Simulation summary

PBEsol predicts that MgAg2MnO4 [P2/m] has a magnetization M of 0.38 μB per atom. r2SCAN predicts that Ni4Pt5Cu [P4/mmm] has a magnetization M of 0.55 μB per atom. r2SCAN predicts that W5Ta4Co [P4/mmm] has a magnetization M of 0.20 μB per atom. vdW-DF2 predicts that Co4N [Pm-3m] (at a pressure of 8 GPa) has a magnetization M of 1.24 μB per atom.